First-principles data

* AlMgON (Pca21, No. 29), neutral N vacancy, N-rich: r2SCAN meta-GGA E_form 5.90 eV
* AlB2-type ZrB2, neutral Zr vacancy, Zr-rich: r2SCAN meta-GGA E_form 5.45 eV
* CaNi2Si (P63/mmc), neutral Ca vacancy, Ca-rich: r2SCAN meta-GGA E_form 3.22 eV
* Cu2Y2O5 (Pnma, No. 62), neutral Y vacancy, Y-rich: r2SCAN meta-GGA E_form 12.10 eV
* GaSc3C (Pm-3m, No. 221), neutral C vacancy, C-rich: r2SCAN meta-GGA E_form 2.26 eV
* TiTaN2 (P4/mmm), neutral Ti vacancy, Ti-rich: r2SCAN meta-GGA (remark: Another defect let the crystal relax to a form that is 3 meV per atom lower, so the crystal may be unstable, though in a metal so small a gain may come from the sampling of k-points) E_form 1.27 eV
* ZnHg2Se3 (Cc, No. 9), neutral Zn vacancy, Zn-rich: r2SCAN+rVV10 E_form 3.02 eV
* Nb2Ca4O9 (P21/c, No. 14), neutral Ca vacancy, Wyckoff 4e, x = 0.38, y = 0.02, z = 0.07, calcium-rich growth conditions: r2SCAN meta-GGA E_form 8.87 eV
* CoAs2O6 (P-31m, No. 162), neutral O vacancy, O-rich: r2SCAN+U E_form 4.04 eV
* ordered HgTe0.2S0.8 (P3m1, No. 156), neutral S vacancy, Wyckoff position 1b at (1/3, 2/3, 0.98), in the S-rich limit: r2SCAN+rVV10 E_form 1.20 eV
* Al4P6S18 (C2, No. 5), neutral S vacancy, Wyckoff position 4c at (0.08, 0.02, 0.76), S-rich limit: r2SCAN+rVV10 E_form 1.01 eV
* Rh9NbTa2 (P4/mmm, No. 123), neutral Ta vacancy, Ta-rich: r2SCAN meta-GGA E_form 4.60 eV
* Cr2F5 (C2/c, No. 15), neutral F vacancy, Wyckoff site 8f, x = 0.13, y = 0.22, z = 0.68, F-rich chemical potential: r2SCAN+U E_form 5.26 eV
* CrFeSr2AsO3 (P4/nmm, No. 129), neutral Fe vacancy, Fe-rich: r2SCAN meta-GGA E_form 0.60 eV
* yavapaiite-type SrGeP2O8 (C2/m, No. 12), neutral P vacancy, P-rich: r2SCAN meta-GGA E_form 12.72 eV
* InCoSc2 (P4/mmm, No. 123), neutral Sc vacancy, Sc-rich: r2SCAN meta-GGA E_form 2.47 eV
* Ga3Ta5 (I4/mcm, No. 140), neutral Ta vacancy, 4b site (0, 0.5, 0.25), under Ta-rich conditions: r2SCAN meta-GGA E_form 2.35 eV
* Pb4Au3Th3 (I-43d, No. 220), neutral Au vacancy, Au-rich: r2SCAN meta-GGA E_form 1.47 eV
* Ni5Sc (P6/mmm, No. 191), neutral Sc vacancy, Sc-rich: r2SCAN meta-GGA E_form 4.78 eV
* Al8ZrC7 (R-3m, No. 166), neutral C vacancy, Wyckoff position 6c at (0, 0, 0.22), C-rich limit: r2SCAN meta-GGA E_form 1.03 eV
* V2CP MAX phase, neutral C vacancy, C-rich: r2SCAN meta-GGA E_form 1.30 eV
* InCuLa (P-62m, No. 189), neutral La vacancy, La-rich: r2SCAN meta-GGA E_form 2.86 eV
* chalcopyrite CdGeAs2, neutral Ge vacancy, Ge-rich: r2SCAN+rVV10 (remark: ends as As on Ge's site beside a vacancy of As) E_form 1.76 eV
* Ba3TiS5 (I4/mcm), neutral Ti vacancy, Ti-rich: r2SCAN+rVV10 E_form 6.87 eV